{"compound": "Ag(111) surface carrying 1.2 adsorbed nitrogen atoms per nm², with no termination before adsorption", "system": "removal of one surface atom as Ag(g), 0.86 nm² cell", "method": "rev-vdW-DF2//r²SCAN+rVV10", "remark": "not checked against measurements; an upper bound", "removal energy at the easiest site found, with any ligands taken from the surface [eV]": 3.25}